First-principles data

dangling bond on a silicon atom with two nitrogen and one oxygen nearest neighbors, in the vicinity of the Si2N2O/Si(001) interface (3.4 Å into the amorphous Si2N2O from interface 2, total charge 0, reaction: Si• + H2O → Si-OH + H) was studied in r²SCAN + harmonic transition-state theory (remark: one path at one site in one model; the bonds that change differ from those named; the released atom ends up bonded, not free; only H's modes are counted; no tunnelling; not checked against measurements), where its kH/kD for the reverse reaction at 125 °C equals 2.5 and its kH/kD for the reverse reaction at 400 °C equals 1.8.